DFT results

## Sr4Rh (Cmce)
r2SCAN+rVV10 results
volume-normalised absorption cross-section of a small spherical particle in water over 400–700 nm: 44 μm²/μm³
volume-normalised absorption cross-section of a small spherical particle in water over 700–1350 nm: 9.0 μm²/μm³

## NdRu3B2 (P6/mmm)
r2SCAN results
volume-normalised absorption cross-section of a small spherical particle in water over 400–700 nm: 16 μm²/μm³
volume-normalised absorption cross-section of a small spherical particle in water over 700–1350 nm: 5.1 μm²/μm³

## ScNi2In (P63/mmc)
r2SCAN results
volume-normalised absorption cross-section of a small spherical particle in water over 400–700 nm: 15 μm²/μm³
volume-normalised absorption cross-section of a small spherical particle in water over 700–1350 nm: 6.6 μm²/μm³

## Y2PTe (R3m)
r2SCAN+rVV10 results
volume-normalised absorption cross-section of a small spherical particle in water over 400–700 nm: 11 μm²/μm³
volume-normalised absorption cross-section of a small spherical particle in water over 700–1350 nm: 6.4 μm²/μm³

## Y3Ir3Ga (Cmcm)
r2SCAN results
volume-normalised absorption cross-section of a small spherical particle in water over 400–700 nm: 17 μm²/μm³
volume-normalised absorption cross-section of a small spherical particle in water over 700–1350 nm: 4.8 μm²/μm³

## CoNiZnSn (F-43m)
r2SCAN results
volume-normalised absorption cross-section of a small spherical particle in water over 400–700 nm: 17 μm²/μm³
volume-normalised absorption cross-section of a small spherical particle in water over 700–1350 nm: 9.4 μm²/μm³

## Mg2Ir3P (R-3m)
r2SCAN results
volume-normalised absorption cross-section of a small spherical particle in water over 400–700 nm: 13 μm²/μm³
volume-normalised absorption cross-section of a small spherical particle in water over 700–1350 nm: 4.2 μm²/μm³

## CaZrP (P4/nmm)
r2SCAN results
volume-normalised absorption cross-section of a small spherical particle in water over 400–700 nm: 13 μm²/μm³
volume-normalised absorption cross-section of a small spherical particle in water over 700–1350 nm: 6.2 μm²/μm³

## Zr2NiP (Amm2)
r2SCAN results
volume-normalised absorption cross-section of a small spherical particle in water over 400–700 nm: 15 μm²/μm³
volume-normalised absorption cross-section of a small spherical particle in water over 700–1350 nm: 5.5 μm²/μm³

## SrAu3Al2 (Cmcm)
r2SCAN results
volume-normalised absorption cross-section of a small spherical particle in water over 400–700 nm: 21 μm²/μm³
volume-normalised absorption cross-section of a small spherical particle in water over 700–1350 nm: 5.9 μm²/μm³

## Tb3ReB7 (Cmcm)
r2SCAN results
volume-normalised absorption cross-section of a small spherical particle in water over 400–700 nm: 12 μm²/μm³
volume-normalised absorption cross-section of a small spherical particle in water over 700–1350 nm: 5.7 μm²/μm³

## HfFeCoSn (F-43m)
r2SCAN results
volume-normalised absorption cross-section of a small spherical particle in water over 400–700 nm: 10 μm²/μm³
volume-normalised absorption cross-section of a small spherical particle in water over 700–1350 nm: 6.3 μm²/μm³